When the Ga–N complex (Ga(Hf)–N(O)) in ordered Hf₀.₅Zr₀.₅O₂ (No. 7) (polar orthorhombic phase, Hf and Zr in alternate (001) planes, charge +1, spin 1/2, on the O site with 2 Hf and 1 Zr at a mean 2.11 Å, about C1 symmetry, nucleus: O with 2 Zr at 1.97 to 2.04 Å, 2.79 Å from the atom with the most spin) is calculated with HSE06, the p-orbital spin population in the atom's PAW sphere is 0.014 electrons.
We ran HSE06 on Ca on Ga's site next to Ge on Ga's site in beta-Ga2O3 (C2/m) (charge +1, spin 1/2, on the Ga site with 4 O at a mean 1.84 Å and the Ga site with 6 O at a mean 2.00 Å, about C1 symmetry, nucleus: O with 2 Ga at 1.91 to 2.07 Å and 1 Ca at 2.31 Å, with the most spin) and found that its p-orbital spin population in the atom's PAW sphere is 0.680 electrons.
When the Mg–Ti complex (Mg(Hf)–Ti(Hf)) in baddeleyite-type hafnium(IV) oxide (charge -1, spin 1/2, about C1 symmetry, nucleus: O with 2 Hf at 2.01 to 2.02 Å and 1 Mg at 2.09 Å, 2.7 Å from the atom with the most spin) is calculated with HSE06 (remark: this charge is never the stable one), the p-orbital spin population in the atom's PAW sphere is 0.038 electrons.
We ran HSE06 on the Ge–K complex (Ge(Si)–Kᵢ) in α-quartz silicon(IV) oxide (No. 154) (charge 0, spin 1/2, about C1 symmetry, nucleus: O with 1 Si at 1.60 Å, 1 Ge at 1.86 Å and 1 K at 2.46 Å, 1.86 Å from the atom with the most spin) (remark: this charge is never the stable one) and found that its p-orbital spin population in the atom's PAW sphere is 0.030 electrons.
We ran HSE06 on Cd on the Al site in α-aluminum(III) oxide (No. 167) (charge 0, spin 1/2, about C1 symmetry, nucleus: O with 3 Al at 1.87 to 2.01 Å and 1 Cd at 2.18 Å, with the most spin) and found that its p-orbital spin population in the atom's PAW sphere is 0.262 electrons.
We ran HSE06 on Ge on Ga's site next to interstitial N in wurtzite GaN (P63mc) (charge +1, spin 1/2, about C1 symmetry, nucleus: N with 4 Ga at 1.93 to 1.96 Å, 2.82 Å from the atom with the most spin) and found that its p-orbital spin population in the atom's PAW sphere is 0.025 electrons.
When the Ge–H complex (Ge(Al)–Hᵢ) in wurtzite aluminium nitride (No. 186) (charge +1, spin 1/2, about Cs symmetry, nucleus: N with 4 Al at 1.88 to 1.90 Å, 2.29 Å from the atom with the most spin, mean of 2 alike) is calculated with HSE06 (remark: this charge is never the stable one), the p-orbital spin population in the atom's PAW sphere is 0.044 electrons.
When vanadium on the Zr site in monoclinic zirconium(IV) oxide (charge -1, spin 1, about C1 symmetry, nucleus: O with 2 Zr at 2.03 to 2.11 Å and 1 V at 2.05 Å, 2.05 Å from the atom with the most spin) is calculated with HSE06, the p-orbital spin population in the atom's PAW sphere is 0.003 electrons.